Compound	Symmetry	Case	Method	Remark	Result
Si-N bond breaking by H2O (aqueous, Si3N4 cluster model Si(NH2)3-NH2)	-	1 further explicit water, in pure water, associative path	DLPNO-CCSD(T)/CBS//B3LYP-D4 plus ωB97M-V/SMD solvation	this method missed its lab check; the change with temperature is unreliable; ωB97M-V's Si-N barriers are far below those from measured etch rates	log10 of the per-bond transition state theory rate in s⁻¹ at 80 °C in pure H2O -2.9; log10 of the per-bond transition state theory rate in s⁻¹ at 160 °C in pure H2O -1.3
Mo3Al	Pm-3n	dissolved Mg, rich limits set by the pure elements or spontaneous vacancies, ignoring other compounds	DFT (r2SCAN)	this method missed its lab check; this route is in doubt	Mo-rich equilibrium activation enthalpy of diffusion via V_Mo, with its most stable site as the zero of energy 7.09 eV; equilibrium activation energy Q for diffusion via Mo vacancies in the Al-rich limit, measured from its lowest-energy site 5.81 eV
ZrN(100) surface carrying 9.5 adsorbed bromine atoms per nm², with no adsorbates beforehand	-	0.84 nm² cell	RPBE//r2SCAN+rVV10	-	WF 5.27 eV; modification-induced work function change, ΔΦ 3.15 eV
CO adsorbed on the bare (111) surface of Si in a (2×2) adatom plus rest-atom reconstruction	-	coverage 0.65 per nm², reacted: its C on 2 Si, inserted into a surface bond, and in the surface 1 Si-Si bond opened	rev-vdW-DF2//r2SCAN+rVV10	the same calculation in r2SCAN+rVV10 missed its lab check; other products may be lower	reactive adsorption energy relative to the gas-phase molecule (negative = exothermic) -0.66 eV
reaction C2H2* → 2 CH* on Al-terminated θ-CuAl2(001) precovered with 5.5 N per nm²	-	1.46 nm² cell	harmonic transition-state theory on r2SCAN+rVV10//rev-vdW-DF2	the same calculation in rev-vdW-DF2 missed its lab check on clean surfaces' barriers; the surface itself rearranges; the layer rearranges into a higher form than its reference, and a lower one may exist; an adsorbed state may be short-lived; the barrier may be too high, as the path starts above the reactants' lowest state	log10(kf/s⁻¹) at 200 °C 2.8; log10(kf/s⁻¹) at 300 °C 4.6; log10(kf/s⁻¹) at 400 °C 5.8
single interstitial K atom in a-Ta50C25N25	-	relaxed from the largest voids, mean over sites	RPBE on r2SCAN geometries	the same calculation in r2SCAN missed its lab check; a learned potential made the glass; other atoms move most in some hops; single hops understate the barrier to diffusion	lowest hopping barrier (single jump) 2.19 eV; saddle-point solution energy of the lowest-barrier hop vs. bulk K 5.87 eV
gas-phase reaction between In(CH3)3 and atomic F yielding In(CH2)(CH3)2 and HF by abstraction	-	-	transition-state theory with Eckart tunneling on PBE0-D3(BJ)//ωB97X-D3(BJ)	in ωB97M-V at 300 °C it's limited by collisions, so only an upper bound; overstated, as the saddle lies below the reactants; the pair may be trapped as a complex	common logarithm of the high-pressure limiting rate coefficient in cm³ molecule⁻¹ s⁻¹ at 100 °C -9.3; common logarithm of the high-pressure limiting rate coefficient in cm³ molecule⁻¹ s⁻¹ at 200 °C -9.2; common logarithm of the high-pressure limiting rate coefficient in cm³ molecule⁻¹ s⁻¹ at 300 °C -9.2; common logarithm of the high-pressure limiting rate coefficient in cm³ molecule⁻¹ s⁻¹ at 400 °C -9.1
α-quartz GeO2	P3121	F_{O}-V_{Ge} pair, charge 0, spin 1/2, about C1 symmetry	hybrid DFT (HSE06)	-	total net spin on fluorine atoms 0.00 electrons; total net spin on germanium atoms -0.01 electrons; total net spin on oxygen atoms 1.01 electrons
MgCp2 adsorbed on GaN(0001), with NH2 on three in four of the top Ga atoms and NH3 on the rest	-	coverage 0.95 per nm², intact	rev-vdW-DF2//r2SCAN+rVV10	not checked against measurements; the slab has an unscreened polarization field	adsorption energy, defined as E(adsorbate/surface) − E(surface) − E(free adsorbate) -0.42 eV
zircon (ZrSiO4)	-	F_{O}-La_{Zr} pair, charge -1, spin 1/2, about Cs symmetry, nucleus: Si with 4 O at 1.61 to 1.63 Å, 3.66 Å from the atom with the most spin, mean of 2 alike	DD-PBE0 on HSE06 geometries	this charge is never the stable one; the isotropic part lacks core polarization	isotropic part of the ²⁹Si hyperfine tensor -0.49 MHz; b(²⁹Si) (A∥ = a + 2b) -0.58 MHz
the reaction Al(Me-amd)Cl2* → AlCl2* + Me-amd* on Al-terminated Ni2Al3(10-11)	-	Me-amd: N,N'-dimethylacetamidinate	harmonic transition-state theory on rev-vdW-DF2	this method missed its lab check on barriers; the barrier may be far too high, as the path may not begin at the reactant's lowest pose	log10(kf/s⁻¹) at 200 °C 8.1; log10(kf/s⁻¹) at 300 °C 9.3; log10(kf/s⁻¹) at 400 °C 10.1; log₁₀(k_−1/s⁻¹), reverse step, per site with θ = 1 for each reacting adsorbate, T = 300 °C 8.8; log10 of the reaction probability per incident gas molecule at 300 °C 0.0
amorphous-phase TiSi2O6	-	one Xe atom, at one cell's bottleneck, in a ring of 3 Ti, 6 Si and 9 O atoms, centred 1.66 Å from the nearest atom of the undisturbed glass, closest contact Xe to Ti 2.81 Å	rev-vdW-DF2 on r2SCAN+rVV10 geometries	not checked against measurements; a learned potential made the glass	activation energy for permeation, from the gas phase to the top of the easiest path through the glass 2.17 eV; energy barrier for diffusion along the easiest path through the glass (highest point minus lowest-energy site) 2.32 eV